Calculated properties

Formula & System & Theory & Remark & Transition-state energy (relative to the separated reactants) [eV] & Activation barrier (from the adsorbed state) [eV] & Shift of the transition-state energy by the inhibitor (inhibited less uninhibited surface, each at its best site) [eV] \\
\hline
OH-terminated amorphous HfO$_{2}$ (6.7 OH nm⁻²) & reaction HfCl4 → HfCl3* + Cl* at a full inhibitor layer of phenylphosphonic acid (bound by PhPO3H2 + OH* → PC6H5O3* + H* + H2O; 3.3 per nm²), less one molecule per cell,, surface cell area 1.19 nm² & HSE06-D3(BJ)//r2SCAN+rVV10 & not checked against measurements; one patch of a glass that a learned potential made & -0.85 & 0.80 & 1.52 \\
clean W(110) & reaction Hf(MeCp)2Me(OMe) → Hf(MeCp)2(OMe)* + Me* (Hf(MeCp)2Me(OMe) = methoxo(methyl)bis(methylcyclopentadienyl)hafnium) at a full inhibitor layer of butanethiol (bound by BuSH → C4H9S* + ½ H2; 6.1 per nm²), surface cell area 1.48 nm² & optB88-vdW//r2SCAN+rVV10 & not checked against measurements; from a constrained structure, not a true saddle & 7.01 & 7.77 & 9.43 \\